{"formula": "tetragonal TiTaAl2", "sg": "P4/mmm", "case": "Ga_Al, 1 out of 16", "xc": "SevenNet-0 (machine-learned potential)", "substitution energy [eV]": -0.03}
{"formula": "tetragonal ScIr2In", "sg": "P4/mmm", "case": "Ag_Ir, 1 out of 16", "xc": "r2SCAN+SOC", "remark": "doubtful: it includes the strain energy of another functional's geometry", "substitution energy [eV]": 1.13}
{"formula": "CuBC4N4", "sg": "P-43m", "case": "Br substituting for Cu, 1 in 4", "xc": "PBEsol", "substitution energy [eV]": 2.76}
{"formula": "PdCuAl2", "sg": "Fm-3m", "case": "Au substituting for Pd, 1 in 8", "xc": "HSE06", "substitution energy [eV]": 1.60}
{"formula": "orthorhombic Ba2Pt3PdGa4", "sg": "C222", "case": "Sn_Ga (site 2 of 3), 1 out of 12", "xc": "HSE06", "substitution energy [eV]": 0.09}
{"formula": "Tl2TeCl2Br4", "sg": "C2/m", "case": "In substituting for Tl, 1 in 8", "xc": "MS1", "remark": "doubtful: it includes the strain energy of another functional's geometry", "substitution energy [eV]": 0.56}
{"formula": "monoclinic IrCo5Al6", "sg": "C2/m", "case": "Ni_Co (site 1 of 3), 1 out of 15", "xc": "r²SCAN", "remark": "doubtful: the cells may be in different spin or electronic states, so their differences needn't come from the stated change", "substitution energy [eV]": -0.68}
{"formula": "Hf2NbS3Te3", "sg": "P3m1", "case": "Sb substituting for Te (site 2 of 3), 1 in 12", "xc": "r2SCAN+D3(BJ)", "remark": "doubtful", "substitution energy [eV]": 1.32}